First-principles data

According to DFT-HSE06, the (010) surface of Sr2PdGe2 (C2/m) (8.8 Å film) (remark: doubtful: it includes the strain energy of another functional's geometry) has a specific surface energy of 0.8 J m⁻².

According to PET-OMAD-S (machine-learned potential), TaSi2C3 (I-4m2) has a G_Hill of 82.39 GPa, a VRH Young's modulus of 218.2 GPa, an elastic modulus C11 of 382.1 GPa, an elastic modulus C12 of 78.38 GPa, an elastic modulus C13 of 151.3 GPa and an elastic modulus C33 of 335.8 GPa.

At the DFT-r2SCAN level, InTiF5 (Imm2) (remark: doubtful) shows a CBM effective mass of 3.37 m_0.

According to optPBE-vdW, RhPtGe2 (Pmn21) has a density of states N(E) averaged over approximately EF ± 0.2 eV of 0.197 states/eV per atom.

At the DFT-r2SCAN level, CrW3B4 (Imm2) shows a density of states N(E) averaged over approximately EF ± 0.2 eV of 0.394 states/eV per atom.

At the r2SCAN+rVV10 level, the Zr_Fe[0] defect in Fe3Zr2Ge (P63/mmc) (36-atom cell) shows a density of states N(E) averaged over approximately EF ± 0.4 eV of 0.552 states/eV per atom, a spin polarization near the Fermi level of -4.54 %, a net μ_spin per cell of 24.21 Bohr magnetons and a highest spin moment of any atom of 2.410 Bohr magnetons.

At the r2SCAN+SOC level, the (100) surface plane of VTa3Hf2C6 (C2/m) (4.7 Å film) shows a density of states N(E) averaged over approximately EF ± 0.2 eV of 0.568 states/eV per atom.

At the HSE03 level, Ga3PdMg2 (P63/mmc) shows a density of states N(E) averaged over approximately EF ± 0.4 eV of 0.244 states/eV per atom.

According to SOGGA, ζ-Sn3Cu10 (P63/m) has a density of states N(E) averaged over approximately EF ± 0.4 eV of 0.230 states/eV per atom.

According to DFT-PBEsol, the (100) surface plane of ordered InAs0.2Sb0.8 (I-4) (15.2 Å film) has an electron affinity (EA) of 3.9 eV.

At the rVV10 level, TiCu2Te3 (P21/m) shows a formation enthalpy of -0.3 eV atom⁻¹.

At the DFT-PBEsol level, the (111) surface of PuGe3 (Pm-3m) (4.8 Å film) (remark: not the ground state) shows a spin polarization near the Fermi level of 75.40 % and a highest spin moment of any atom of 4.981 Bohr magnetons.

According to DFT-r2SCAN, ZnCa3 (Pnma) has a density of states N(E) averaged over approximately EF ± 0.4 eV of 0.969 states/eV per atom.

According to DFT-r2SCAN, the O_N defect (site 2 of 3) in Nb6CN5 (P-6m2) (1 in 20) has a density of states N(E) averaged over approximately EF ± 0.4 eV of 0.228 states/eV per atom.

At the DFT-HSE06 level, PbBeSb2 (I-42d) (remark: doubtful: it includes the strain energy of another functional's geometry) shows a formation enthalpy of 0.1 eV atom⁻¹.

According to PET-OMAD-S (machine-learned potential), Zr3Hf5Ti (P-62m) has a G_Hill of 42.92 GPa, a VRH Young's modulus of 113.0 GPa, an ω_max(Γ) of the simulation cell of 176.8 cm⁻¹, an energy relative to the composition-weighted average of TiZr8 and TiHf8 in their P6/mmm forms of -11.47 meV/atom, a Hill-averaged Poisson ratio of 0.316 and a polycrystalline longitudinal elastic wave velocity vl of 3.884 km s⁻¹.